r2SCAN predicts that Mo<sub>Nb</sub> (site 3 of 3) in niobium tungsten vanadium carbide (Nb<sub>3</sub>WV<sub>2</sub>C<sub>6</sub>) in Pm (on 1 of 6 sublattice sites) has a cell length a of 5.341 angstrom, a b-axis length of 3.085 angstrom, a cell length c of 7.502 angstrom, an avg. dopant–NN distance (6 neighbors) of 2.210 angstrom and a change in average atomic volume of -0.518 %. r²SCAN+D3(BJ) predicts that copper(II) aluminate spinel (remark: doubtful: it includes the strain energy of another functional's geometry) has a formation energy per atom of -2.58 eV per atom. As measured, it has a formation enthalpy of -2.6984 eV/atom (298 K). SG4 gives the Sc-Pt-Au compound Sc<sub>5</sub>PtAu<sub>4</sub> in P4/mmm a density of states N(E) averaged over approximately E<sub>F</sub> ± 0.4 eV of 0.818 states/eV per atom. mBEEF predicts that a film, in (10-10) orientation, of tantalum niobium phosphide (Ta<sub>2</sub>NbP<sub>3</sub>) (~10 Å thick ({11-20} of the parent hexagonal lattice), outermost Ta replaced by Mo) has an E<sub>vac</sub> − E<sub>F</sub> of 4.29 eV. PBEsol gives the Y-Au-Zn compound Y<sub>3</sub>Au<sub>2</sub>Zn<sub>3</sub> in Cmcm a formation energy per atom of -0.60 eV per atom. PET-OMat-S (machine-learned potential) predicts that neutral Te<sub>Se</sub> (site 1 of 2) in Zn<sub>4</sub>Se<sub>3</sub>Te in Amm2 (32-atom cell, μ<sub>i</sub> = μ<sub>i</sub>(pure element)) has an E<sub>f</sub> of 0.53 eV. HSE06 predicts that the (100) surface of CoCu<sub>2</sub>Sr<sub>2</sub>O<sub>2</sub>S<sub>2</sub> in I4/mmm (3.8 Å slab) (remark: doubtful: it includes the strain energy of another functional's geometry) has a surface energy of 0.60 J m-2. HSE12 gives the (100) surface of strontium indium iodide (SrIn<sub>2</sub>I<sub>4</sub>) in C2/m (18.2 Å slab) a calculated band-gap energy of 3.33 eV.